Simulation summary

When a substitutional indium impurity at the platinum site in hexagonal Pt<sub>2</sub>B (space group P6<sub>3</sub>/mmc, hexagonal) (site fraction 1/16) is calculated with r²SCAN, the a is 2.979 Å, the c-axis lattice parameter is 10.24 Å, the average distance from the impurity site to the 3 nearest atoms is 2.606 Å and the per-atom volume change ΔV/V<sub>0</sub> is 2.594 %.
When a substitutional iron impurity at the molybdenum site (site 2 of 2) in a sheet of Nb<sub>2</sub>WMo<sub>2</sub>S<sub>10</sub> (site fraction 1/4) is calculated with r²SCAN, the a is 3.252 Å, the b-axis lattice constant is 28.05 Å, the vertical distance between the top and bottom atoms is 3.149 Å, the average distance from the impurity site to the 6 nearest atoms is 2.316 Å and the per-atom area change ΔA/A<sub>0</sub> is -1.317 %.
When a substitutional lead impurity at the indium site (site 1 of 2) in trigonal InGaAlSb<sub>3</sub> (space group P3m1, trigonal) (site fraction 1/6) is calculated with r²SCAN, the a is 4.469 Å, the c-axis lattice parameter is 21.86 Å, the average distance from the impurity site to the 4 nearest atoms is 2.920 Å and the per-atom volume change ΔV/V<sub>0</sub> is 1.356 %.
When a substitutional magnesium impurity at the germanium site in rhombohedral GeSb<sub>2</sub>Te<sub>4</sub> (space group R3m, rhombohedral) (14.3% Mg substitution) is calculated with r2SCAN+rVV10, the a is 4.230 Å, the c-axis lattice parameter is 42.79 Å, the average distance from the impurity site to the 3 nearest atoms is 2.851 Å and the per-atom volume change ΔV/V<sub>0</sub> is 0.157 %.
We ran r²SCAN on monoclinic Pd<sub>5</sub>Au<sub>7</sub> (space group C2/m, monoclinic) and found that its a is 14.68 Å, its b-axis lattice constant is 2.857 Å, its c-axis lattice parameter is 10.62 Å, its mass per unit volume is 16.11 g cm⁻³, its nearest-neighbor distance averaged over all atoms is 2.815 Å and its lattice parameter β (conventional cell) is 117.8 deg.
When a substitutional barium impurity at the lanthanum site in trigonal LaNiO<sub>6</sub>At (space group P312, trigonal) (site fraction 1/6) is calculated with r²SCAN, the a is 5.302 Å, the c-axis lattice parameter is 5.206 Å, the average distance from the impurity site to the 6 nearest atoms is 2.653 Å and the per-atom volume change ΔV/V<sub>0</sub> is 0.463 %.
We ran r²SCAN on cubic Mg<sub>2</sub>C (space group Fm-3m, cubic) and found that its a is 5.422 Å, its mass per unit volume is 2.526 g cm⁻³, its nearest-neighbor distance averaged over all atoms is 2.348 Å and its shortest interatomic distance is 2.348 Å. Experiment gives it a density of 2.503 g/cm³ (cubic).
When hexagonal Sc<sub>4</sub>InGaN<sub>2</sub> (space group P-6m2, hexagonal) is calculated with r²SCAN, the a is 3.247 Å, the c-axis lattice parameter is 14.40 Å, the mass per unit volume is 4.955 g cm⁻³, the nearest-neighbor distance averaged over all atoms is 2.430 Å and the shortest interatomic distance is 2.216 Å.